Calculated properties

1. Mo0.5W0.5Te2/InSe vdW heterojunction: r2SCAN+rVV10 with HSE06 band edges (remark: this method failed a lab check: barrier for holes) ΔE_v (InSe relative to Mo0.5W0.5Te2) -1.492 eV
2. PtTeSe on PtSeTe: r2SCAN+rVV10 with HSE06 band edges (remark: this method failed a lab check: barrier for holes) ΔE_v (PtSeTe relative to PtTeSe) 0.555 eV